First-principles data

Crystal, Symmetry, Case, Theory, Remark, Result
Sc10O6Se9, C2/m, -, r²SCAN+rVV10, -, elastic modulus 141 GPa
PtCu5Zn3, Imm2, -, r2SCAN, -, ΔH_f -0.2 eV atom⁻¹
Zn2Ga3RhO8, R-3m, carriers: electrons, "PBEsol, with the gap widened to HSE06's", -, electronic dielectric constant with a scissor shift to the HSE06 band gap 4.1; static dielectric constant ε_0 with a scissor correction to the HSE06 gap 10.4
Ba3NbO6, P1, -, r2SCAN, without LO-TO splitting, ω_max(Γ) 728 cm⁻¹